Simulation summary

| formula | space group | theory | result |
|---|---|---|---|
| C3H12BiCl3N6S3 | Cc | r2SCAN+rVV10 | electron effective mass along an axis tilted 7 degrees from [101] 1.4 mₑ; electron effective mass along the b axis 2.6 mₑ; electron effective mass along an axis tilted 25 degrees from [10−1] 3.7 mₑ |
| C6H15ClN2S | P-1, no. 2 | r2SCAN+rVV10 | effective electron mass at 10° to the a* axis 5.0 mₑ; effective mass of electrons (13° from the normal to the a–c plane) 12 mₑ; me* (10° from [001]) 18 mₑ |